{"formula": "bare Cu(111) versus amorphous HfO2 with 6.7 OH per nm²", "case": "initial uptake of HfCl4 after the inhibitor trimethoxy(propyl)silane (100 Pa; a layer with a one-molecule gap in each cell wherever it stays), precursor at 10 Pa", "xc": "transition-state theory on r2SCAN+rVV10 (no better than guessing on published processes)", "remark": "this method missed its lab check on sticking probabilities; first steps on ideal surfaces, not a film's selectivity; one patch of a glass that a learned potential made; the limits are for a further step that takes 1 s or no time; this approach missed its lab check on selectivity", "lower bound on the base-10 logarithm of the uptake rate on Cu(111) relative to HfO2 at 150 °C": -3.0, "upper end of the range of log10(rate on Cu(111) / rate on HfO2) for uptake at 150 °C": 0.0}